Calculated properties

Ag₂CdGeSeTe₃ (P1, No. 1) by GGA-PBEsol (remark: doubtful: a label or description may not fit the structure that was computed) -> mean atomic volume 29.8 Å³ per atom
SrLa2Al2Ge4 (P1), Cm order by optPBE-vdW -> calculated band gap 0.00 eV
LaSc3As4Se4 (Pm) by M06 -> calculated band gap 1.10 eV
MnFe₃ (P6₃/mmc, No. 194) by r²SCAN (remark: doubtful) -> wavenumber of the lowest-lying optical phonon at the Brillouin zone centre (negative if imaginary) 51.78 cm⁻¹
Y₅ScGa₂O₂ (Amm2, No. 38), shear strain of +3% between the [010] and [100] directions by GGA-PBEsol -> calculated band gap 0.00 eV
IrNi (Pm3̄m, No. 221) by HSE06 (remark: without LO-TO splitting) -> ω_max(Γ) 261 cm⁻¹
CaAgZnSi2 (C2) by GGA-PBEsol -> calculated band gap 0.00 eV
Mg₃CdHf₄Pd₆ (Pm, No. 6) by r²SCAN -> formation energy from the elements -0.51 eV/atom
C₄H₂₄Cl₂N₈NiO₈Se₄ (P1̄, No. 2) by r2SCAN+rVV10 -> directionally averaged hole effective mass (harmonic mean) 2.412 m_0, largest single-site spin moment (m_max) 1.588 μ_B
Ga₂Al₃N₃P₂ (R3m, No. 160) by SCAN -> average DOS within approximately ±0.2 eV of the Fermi level 0.052 states/eV per atom
zincblende GaN, under uniaxial strain of -0.8% in the [110] direction by GGA-PBEsol -> mass per unit volume 6.134 g/cc, average distance from each atom to its closest neighbor 1.944 Å, minimum distance from N to its nearest neighbors 1.944 Å, maximum first-shell bond length around nitrogen 1.947 Å, average strain perpendicular to the loading direction 0.206 %; vs lab value: unstrained GaN (zincblende, F-43m): density 6.095 g/cm³
HfZrSnS₆ (R3̄, No. 148), in the HfTiSnS₆ lattice by r2SCAN+rVV10 -> calculated band gap 0.83 eV
WTiSi3C5 (P3m1) by r²SCAN -> average DOS within approximately ±0.2 eV of the Fermi level 0.310 states/eV per atom
Cr2Al9 (P21/c) by SevenNet-0 (machine-learned potential) -> formation energy from the elements -0.11 eV/atom
FeRhPtAu₅ (Pmm2, No. 25) by HSE06 -> formation energy from the elements 0.00 eV/atom
fcc Co, under uniaxial strain of -1% in the [001] direction by r²SCAN -> calculated band gap 0.00 eV; vs lab value: unstrained Co (A1, Fm-3m): band gap 0 eV (metallic, no gap)